Mg2Zn3CdO6 (space group P1) | HSE06 (remark: doubtful: it includes the strain energy of another functional's geometry) | mixing energy relative to MgZn2O3 and MgCd2O3 in the Cc structure: 11.43 meV/atom